When nitrogen vacancy (V_N) close to the interface between amorphous Al2O3 and amorphous Si3N4 (a-Si3N4 side, 5.2 Å from interface 2, site with 3 Si nearest neighbors) is calculated with r2SCAN (remark: one site in one model; a metastable level in HSE06; the same calculation in HSE06 missed its lab check), the (+1/0) charge transition level above the a-Si3N4 VBM is 1.81 eV, the (0/-1) charge transition level above the a-Si3N4 VBM is 1.47 eV and the (-1/-2) charge transition level above the a-Si3N4 VBM is 2.57 eV.